First-principles data

crystal	symmetry	case	method	remark	result	observed
Mg$_{3}$Ir$_{8}$Ge$_{4}$	No. 221	-	a learned potential, on slabs that it relaxed and DFT didn't	-	weighted surface energy ⟨γ⟩ from the Wulff construction (slabs optimised with an ML potential, not with DFT) 1.98 J/m2; fractional contribution of the dominant facet family to the Wulff surface area, using MLFF-relaxed rather than DFT-relaxed slabs 53 %; flatness of the Wulff construction from slabs optimized with a machine-learned interatomic potential and not with DFT 1; equilibrium crystal shape (ECS) elongation from MLFF-relaxed slabs without DFT relaxation 1; sphericity Ψ of the Wulff construction from slabs optimized with a machine-learned interatomic potential and not with DFT 0.96	-
CaHf2N3	P63/mmc	-	r²SCAN+rVV10	-	ρ$_{calc}$ 9.69 g/cm^3; ΔE vs. competing phases 119 meV atom⁻¹; atomization energy per atom 6.85 eV atom⁻¹; DOS(E$_{F}$) 0.25 per eV per atom	-
Zr$_{16}$Nb$_{3}$N$_{19}$	No. 148	-	r2SCAN meta-GGA	-	shear modulus 155 GPa; elastic modulus 389 GPa	-
InRe$_{3}$N$_{6}$	No. 182	-	HSE06 hybrid DFT	-	calculated band-gap energy 1.12 eV	-
Ru3GaAs2	Pnma	(101) surface	RPBE	-	RPBE-calculated carbon adsorption energy ΔE_C* 2.02 eV	-
Pb$_{3}$Ir$_{2}$Te$_{3}$	No. 148	H at an interstitial site (H$_{\mathrm{i}}$)	the study of a defect (r²SCAN+rVV10, against HSE06's band edges)	-	energy of formation of the defect with the Fermi energy at the gap centre, in the growth limit that favours it 1.29 eV	-
AlSiS$_{3}$	No. 148	-	optB86b-vdW	-	sliding barrier ΔE$_{slide}$ 1.14 meV Å⁻²	-
Sc$_{3}$CoGa$_{2}$(1 1 0) surface	No. 123	-	r2SCAN meta-GGA	-	E$_{surf}$ 1.50 J/m2	-
K2Sc12Ge3P2S10	C2/m	-	r2SCAN meta-GGA	-	bulk modulus 60 GPa	-
NaCa$_{2}$LaFe$_{2}$O$_{6}$(TeO$_{3}$)	No. 4	-	r2SCAN meta-GGA	-	shear modulus 27 GPa; elastic modulus 68 GPa	-
USiSe	I4/mmm	-	r2SCAN meta-GGA	the magnetic order is undecided	largest local moment 2.03 μB; saturation magnetization 0.39 T; unsigned degree of spin polarisation at E$_{F}$ 67 %; energy of the lowest non-ferromagnetic order relative to the ferromagnetic state 2 meV per magnetic atom	-
BaSi2O5	Pnma	carriers: electrons	HSE06 with spin-orbit coupling where it matters, at 300 K	-	HSE06 electron DOS mass 0.48 mₑ	-
Ba4Mn4MoO3(PO4)(P2O7)3	P1	-	r²SCAN+U	or more	electron effective mass in the lightest direction 50.00 mₑ; m*$_{e}$ along the heaviest axis 50 mₑ; hole effective mass in the lightest direction 50.00 mₑ; largest principal effective mass of holes 50 mₑ	-
ZnSc5Nb6O24	P-1	-	r2SCAN meta-GGA	-	ρ$_{calc}$ 4.87 g/cm^3; ΔE vs. competing phases 38 meV atom⁻¹; atomization energy per atom 6.71 eV atom⁻¹	-
Ni$_{2}$InRhO$_{6}$	No. 146	-	r2SCAN meta-GGA	-	bulk modulus 195 GPa	-
Ca$_{2}$MgCdAs$_{2}$Te	No. 160	-	r²SCAN+rVV10	-	bulk modulus 52 GPa	-
LiCuGa$_{2}$O$_{4}$	No. 7	-	r2SCAN meta-GGA	-	magnetization M 0.00 μB per atom	-
Ga$_{2}$TaSbO$_{8}$	No. 44	-	HSE06 hybrid DFT	-	calculated band-gap energy 4.17 eV	-
Zn$_{2}$GeO$_{4}$ (zinc orthogermanate)	No. 122	-	HSEsol	-	calculated band-gap energy 3.87 eV	Zn2GeO4 (R-3): band gap = 4.68 eV
HfGe4O10	Pbcn	-	HSE06 hybrid DFT	-	calculated smallest direct band-gap energy E$_{g}$,dir 4.99 eV	-
Mo$_{4}$InB$_{4}$(0 0 1) surface	No. 71	-	r2SCAN meta-GGA	-	E$_{surf}$ 0.95 J/m2	-
ThOsAlH$_{2}$(10$\bar{1}$3) surface	No. 194	-	r2SCAN meta-GGA	-	E$_{surf}$ 1.39 J/m2	-
Li$_{2}$CaBeAl$_{2}$N$_{4}$	No. 7	-	HSEsol	-	E$_{form}$ -1.10 eV atom⁻¹	-
Ta$_{3}$Au$_{4}$	No. 139	-	r2SCAN meta-GGA	-	E$_{form}$ -0.11 eV atom⁻¹	-